Computed values

formula	space group	theory	remark	Na3MoO3F3–Li3MoO3F3 mixing energy (R3 endmembers as reference) [meV/atom]
Na2LiMoO3F3	R3	vdW-DF3-opt1	doubtful: the cell and its end members may not have kept one structure	8.495